First-principles data

Within hybrid DFT (HSE06), NbMoCN in R3m (under 5 GPa) is found to have a density of states within about 0.2 eV of the Fermi level of 0.277 states/eV per atom and a mean Fermi velocity of 6.846 10⁵ m/s.
Ti2Pt2Ni2InAl in P-4m2 was studied in DFT (LDA), where its density of states within about 0.2 eV of the Fermi level equals 0.802 states/eV per atom.
Within optB88-vdW, RbPtF6 in R-3 (in the unit cell of KPtF6) is found to have a density of states within about 0.2 eV of the Fermi level of 1.239 states/eV per atom.
BaCu4As2 in Cmmm was studied in hybrid DFT (HSE06), where its density of states within about 0.2 eV of the Fermi level equals 0.283 states/eV per atom.
Within AM05+SOC, TaTiFe4 in F-43m (on the lattice of HfTiFe4) (remark: doubtful) is found to have a density of states within about 0.2 eV of the Fermi level of 1.131 states/eV per atom, a largest spin moment on one atom of 1.857 μB and a largest orbital moment on one atom, in size of 0.073 μB.
Within DFT (r2SCAN), Sc2SbSe in R3m (in the unit cell of Sc2SbTe) is found to have a density of states within about 0.2 eV of the Fermi level of 0.753 states/eV per atom, a mean Fermi velocity of 2.529 10⁵ m/s, a Drude plasma energy (mean over directions) of 2.620 eV, a Drude plasma energy (in the basal plane) of 2.959 eV, a Drude plasma energy (along c) of 1.755 eV and a resistivity times mean free path, ρλ (mean over directions) of 20.21 10⁻¹⁶ Ω m².
Hf3Co4Zn in R-3m was studied in rev-vdW-DF2, where its density of states within about 0.2 eV of the Fermi level equals 0.543 states/eV per atom, its spin polarisation near the Fermi level equals 29.94 % and its largest spin moment on one atom equals 0.692 μB.
WMo2Mn in F-43m was studied in AM05, where its density of states within about 0.2 eV of the Fermi level equals 0.962 states/eV per atom and its mean Fermi velocity equals 3.209 10⁵ m/s.
Within hybrid DFT (HSE06), Rh2B in Pnnm is found to have a density of states within about 0.2 eV of the Fermi level of 0.520 states/eV per atom.
Within optPBE-vdW, dititanium carbide in P-31m (in the unit cell of W2C) is found to have a density of states within about 0.2 eV of the Fermi level of 1.125 states/eV per atom.
MgLaNi2P2 in P-3m1 (-1.5% biaxial strain in the (11-20) plane) was studied in DFT (LDA), where its density of states within about 0.2 eV of the Fermi level equals 0.445 states/eV per atom, its energy relative to the unstrained cell equals 5.377 meV/atom and its mean in-plane stress, positive in tension equals -3.902 GPa.
ScRhAu2 in P4/mmm (uniaxial strain ε = -3% along [110]) was studied in hybrid DFT (HSE06), where its density of states within about 0.2 eV of the Fermi level equals 0.099 states/eV per atom and its uniaxial stress, positive in tension equals -6.549 GPa.
Within PBEsol+SOC, MgAu2Sn in P4/mmm is found to have a density of states within about 0.2 eV of the Fermi level of 0.337 states/eV per atom.
Fe2PtPd in P4/mmm (+2.4% biaxial strain in the (001) plane, other dimensions held) was studied in HISS (remark: doubtful: it relaxed to a cell whose proportions differ from the given one's by over 8%), where its density of states within about 0.2 eV of the Fermi level equals 0.252 states/eV per atom, its spin polarisation near the Fermi level equals -44.26 %, its largest spin moment on one atom equals 3.628 μB, its energy relative to the unstrained cell equals 15.59 meV/atom and its mean in-plane stress, positive in tension equals 6.836 GPa.
Within MS2, ScLa2 in C2/c is found to have a density of states within about 0.2 eV of the Fermi level of 1.731 states/eV per atom.
Within DFT (LDA), rutile osmium(IV) oxide ([110], [001] shear strain component = +1.8%) is found to have a density of states within about 0.2 eV of the Fermi level of 0.528 states/eV per atom.
Within r²SCAN+rVV10, CdSc3O in Pm-3m is found to have a density of states within about 0.2 eV of the Fermi level of 0.451 states/eV per atom.
Within hybrid DFT (HSE06), TaIr2Ga in P4/mmm is found to have a density of states within about 0.2 eV of the Fermi level of 0.316 states/eV per atom and a mean Fermi velocity of 8.861 10⁵ m/s.
Within DFT (LDA), HfSc3Ni2 in Fmm2 is found to have a density of states within about 0.2 eV of the Fermi level of 1.638 states/eV per atom.
Ti3AlC in Pm-3m (+2.25% strain along [110], no Poisson relaxation) was studied in WC, where its density of states within about 0.2 eV of the Fermi level equals 0.637 states/eV per atom.
Ba2CoAuN in P4/mmm (at 3 GPa) was studied in r²SCAN+rVV10, where its density of states within about 0.2 eV of the Fermi level equals 0.417 states/eV per atom.
Within optB88-vdW, PdAl2 in Fm-3m is found to have a density of states within about 0.2 eV of the Fermi level of 0.395 states/eV per atom and a mean Fermi velocity of 10.55 10⁵ m/s.
Within DFT (r2SCAN), BaScAl in P4/nmm (in the unit cell of BaScSn) is found to have a density of states within about 0.2 eV of the Fermi level of 0.454 states/eV per atom.
Within DFT (r2SCAN), AuTi2As3 in P-4m2 is found to have a density of states within about 0.2 eV of the Fermi level of 0.497 states/eV per atom.